Computed values

## gaseous SiH2ClBr, name: bromochlorosilane
G0W0@ωB97X-D3(BJ)//ωB97X-D3(BJ) results
remark: not checked against measurements
binding energy of occupied level 7, counted from the highest, with levels of like energy grouped: 24.5 eV
binding energy of occupied level 8, counted from the highest, with levels of like energy grouped: 25.8 eV

## gaseous Ti(SiCl3)Cl3, name: trichloro(trichlorosilyl)titanium
G0W0@ωB97X-D3(BJ)//ωB97X-D3(BJ) results
remark: not checked against measurements
binding energy of occupied level 7, counted from the highest, with levels of like energy grouped: 13.8 eV
binding energy of occupied level 8, counted from the highest, with levels of like energy grouped: 14.3 eV
binding energy of occupied level 9, counted from the highest, with levels of like energy grouped: 14.8 eV
binding energy of occupied level 10, counted from the highest, with levels of like energy grouped: 17.7 eV
binding energy of occupied level 11, counted from the highest, with levels of like energy grouped: 25.0 eV
binding energy of occupied level 12, counted from the highest, with levels of like energy grouped: 25.5 eV

## gaseous SiF3(hmds), name: (bis(trimethylsilyl)amino)trifluorosilane
G0W0@ωB97X-D3(BJ)//ωB97X-D3(BJ) results
binding energy of occupied level 7, counted from the highest, with levels of like energy grouped: 14.0 eV
binding energy of occupied level 8, counted from the highest, with levels of like energy grouped: 14.4 eV
binding energy of occupied level 9, counted from the highest, with levels of like energy grouped: 14.5 eV
binding energy of occupied level 10, counted from the highest, with levels of like energy grouped: 14.9 eV
binding energy of occupied level 11, counted from the highest, with levels of like energy grouped: 14.9 eV
binding energy of occupied level 12, counted from the highest, with levels of like energy grouped: 15.0 eV

## gaseous Hf(MeCp)(NMe2)3, name: tris(dimethylamido)(methylcyclopentadienyl)hafnium
G0W0@ωB97X-D3(BJ)//ωB97X-D3(BJ) results
remark: not checked against measurements
binding energy of occupied level 7, counted from the highest, with levels of like energy grouped: 12.8 eV
binding energy of occupied level 8, counted from the highest, with levels of like energy grouped: 13.1 eV
binding energy of occupied level 9, counted from the highest, with levels of like energy grouped: 13.4 eV
binding energy of occupied level 10, counted from the highest, with levels of like energy grouped: 13.5 eV
binding energy of occupied level 11, counted from the highest, with levels of like energy grouped: 14.5 eV
binding energy of occupied level 12, counted from the highest, with levels of like energy grouped: 14.6 eV